Simulation summary

Ir2Rh (P-3m1), (10-11) surface, 11.0 Å film / HSE06 hybrid DFT (remark: doubtful: it includes the strain energy of another functional's geometry) / E_surf 3.16 J m-2
PdCu₅ intermetallic (Cmmm, no. 65), (100) surface plane, 3.7-Å-thick slab / r2SCAN meta-GGA / E_surf 1.74 J m-2
Zr₄HfC₄N (110) surface (I4/mmm, no. 139), 4.6-Å-thick slab / r2SCAN meta-GGA / E_surf 1.79 J m-2
iron nickel arsenide Fe₂NiAs (I4̄, no. 82), (110) surface plane, 12.9-Å-thick slab / DFT (PBEsol) / E_surf 1.19 J m-2
ThNiAl intermetallic (P6̄2m, no. 189), (101̄0) surface plane, 18.0-Å-thick slab / MACE-MPA-0 (machine-learned potential) / E_surf 1.32 J m-2
La₂NiAu₂ intermetallic (C2/m, no. 12), (010) surface plane, 4.0-Å-thick slab / HSE06 hybrid DFT (remark: doubtful: it includes the strain energy of another functional's geometry) / E_surf 1.00 J m-2
Rb3OI (P63/mmc), (11-20) surface, 7.7 Å film / DFT-LDA (remark: doubtful: it includes the strain energy of another functional's geometry) / E_surf 0.15 J m-2
NbW₄Mo intermetallic (C2/m, no. 12), (100) surface plane, 15.5-Å-thick slab / HSE06 hybrid DFT (remark: doubtful: it includes the strain energy of another functional's geometry) / E_surf 3.85 J m-2
barium scandium arsenide BaSc₂As₂ (I4/mmm, no. 139), (101) surface plane, 12.5-Å-thick slab / r2SCAN meta-GGA / E_surf 0.89 J m-2
HoAu2 (I4/mmm), (100) surface, 3.7 Å film / PET-OMat-S (machine-learned potential) / E_surf 1.18 J m-2
GaIn₂As₂Sb (100) surface (I4̄m2, no. 119), 10.7-Å-thick slab / r2SCAN meta-GGA / E_surf 0.51 J m-2
magnesium mercury zinc telluride MgHg₂Zn₂Te₅ (Imm2, no. 44), (100) surface plane, 8.9-Å-thick slab / r2SCAN meta-GGA / E_surf 0.24 J m-2